Computed values

| crystal | space group | case | experimental value | functional | remark | result |
|---|---|---|---|---|---|---|
| Nb2W2SSe7 | Pm | - | - | GFN1-xTB (tight binding) | - | density of states within about 0.4 eV of the Fermi level 0.581 states/eV per atom |
| Hf3Ti3NiAl2 | Amm2 | - | - | LDA | - | formation energy -0.30 eV/atom |
| ordered Hf0.75Zr0.25O2 | I-42m | - | - | optB88-vdW | doubtful: it includes the strain energy of another functional's geometry | energy of mixing from HfO2 and ZrO2 in the P42/nmc structure 1.059 meV/atom |
| CdHgSSe | P3m1 | (11-20) surface, 8.4 Å film | - | SCAN | - | electron affinity 4.35 eV |
| InAlSb2 | P-4m2 | - | - | PBEsol | - | shear modulus (Hill average) 24.45 GPa; Young's modulus (Hill average) 62.76 GPa; elastic constant C11 86.17 GPa; elastic constant C12 22.60 GPa; elastic constant C13 37.10 GPa; elastic constant C33 69.34 GPa |
| Mo4S6TeSe | - | 2D sheet | - | PBEsol | doubtful | ionization potential 6.03 eV |
| tin silicide (SnSi2) | Imm2 | - | - | HSE06@PBE | - | calculated band gap 0.79 eV |
| (100)-oriented intermetallic Mn2Fe2Co surface | C2/m | thickness t = 11.5 Å | - | r2SCAN | doubtful: it includes the strain energy of another functional's geometry | surface energy 1.89 J/m2 |
| (100)-oriented ordered Ta0.5Nb0.5Te4 surface | P422 | thickness t = 6.5 Å | - | PET-MAD-S 1.6 (machine-learned potential) | - | surface energy 0.08 J/m2 |
| lanthanum thorium tungsten boride (LaThW2B8) | Amm2 | - | - | r2SCAN | - | mean distance from La to its 18 nearest neighbours 2.934 Å |
| HfSnS2Se2 | Pm | 2D sheet, thickness of 2 layers | - | HSE06 | doubtful: the step to a band edge, which was taken from another method's bands, may not hold here | calculated band gap 0.26 eV |
| RuCo6 | C2/m | - | - | SevenNet-0 (machine-learned potential) | - | volume 11.2 Å³/atom |
| potassium tantalum bismuth oxide (K2TaBiO6) | Fm-3m | - | - | SevenNet-l3i5 (machine-learned potential) | doubtful: the cell and its end members may not have kept one structure | energy of mixing from KTaO3 and KBiO3 in the Pm-3m structure 2.089 meV/atom |
| barium silver arsenide (BaAgAs) | P6_3/mmc | (11-20)-oriented surface, thickness t = 4.6 Å | - | r2SCAN | - | electron affinity 2.44 eV |
| indium manganese iron oxide (In2MnFeO6) | P-6m2 | - | - | PBEsol | not the ground state | density of states within about 0.4 eV of the Fermi level 0.186 states/eV per atom; spin polarisation near the Fermi level -11.90 %; largest spin moment on one atom 3.658 μB |
| NiRu | P4/mmm | (101) surface, 8.5 Å film | - | AM05 | doubtful: it includes the strain energy of another functional's geometry | surface energy 2.58 J/m2 |
| Ag3Br2I | I4/mmm | - | - | PET-MAD-S 1.6 (machine-learned potential) | - | lowest optical phonon at the zone centre (negative if imaginary) 12.30 cm⁻¹ |
| B2 RuSi | - | neutral vacant Ru site (Va_Ru), supercell of 32 atoms, under ruthenium-rich conditions | - | PBEsol | - | formation energy 2.23 eV |
| (11-20)-oriented BeGePAs surface | R3m | thickness t = 7.6 Å | - | PBE | - | mean distance to the nearest neighbour 2.230 Å; distance between the film's outermost nuclei 6.349 Å; shortest distance between two atoms 2.162 Å |
| L10 PdPt | P4/mmm | (101) surface, 6.7 Å film | - | PBE | - | calculated band gap 0.00 eV |
| GeSb2Se4 | R3m | 2D sheet, layer count 1 | - | rev-vdW-DF2 | doubtful | ionization potential 5.04 eV |
| intermetallic NbMoAl10 | R-3 | Ta replacing Mo (Ta_Mo), substitution level 1/4 | - | PBE | - | density of states within about 0.4 eV of the Fermi level 0.244 states/eV per atom |
| Al2Se2ClBr | Pmm2 | Te substituting for Br, under -1.2% of biaxial strain in the (001) plane (on the ordered crystal's own axes), 1 in 4 | - | PBE+D4 | doubtful: it includes the strain energy of another functional's geometry | substitution energy 2.48 eV |
| hcp Ni | P63/mmc | (0001) surface, 4.0 Å film | - | LDA | - | mean distance to the nearest neighbour 2.383 Å; distance between the film's outermost nuclei 1.931 Å; shortest distance between two atoms 2.383 Å |
| Hf3S4Se2 | Cm | 2D sheet, layer count 1 | - | r2SCAN | - | electron affinity 5.01 eV |
| Ti3CoPd2Ge3 | Amm2 | (010) surface, 22.9 Å film | - | r2SCAN | - | work function 3.87 eV |
| gallium vanadium carbide (GaVC2) | R3m | (11-20)-oriented surface, thickness t = 9.8 Å | - | LDA | doubtful: it includes the strain energy of another functional's geometry | surface energy 2.17 J/m2 |
| tantalum boride (TaB) | Fm-3m | neutral interstitial O atom (O_i), supercell of 32 atoms, under tantalum-rich conditions | - | r2SCAN | - | formation energy 1.40 eV |
| strontium iridium oxide (SrIrO3) | Cmcm | neutral vacant O site (Va_O) (4-fold site), supercell of 30 atoms | - | RPBE | - | density of states within about 0.4 eV of the Fermi level 0.508 states/eV per atom |
| InGaPSb | Cm | - | - | PBE+D3(BJ) | doubtful: it includes the strain energy of another functional's geometry | formation energy -0.13 eV/atom |
| potassium lutetium sulfide (KLuS2) | R-3m | (11-20)-oriented surface, thickness t = 6.0 Å | - | HSE06@PBE | - | calculated smallest direct gap 3.052 eV |
| (110)-oriented chalcopyrite LiInSe2 surface | I-42d | thickness t = 4.2 Å | bulk LiInSe2 (Pna21): band gap 2.86 eV | PBEsol+D3(BJ) | - | calculated smallest direct gap 2.568 eV |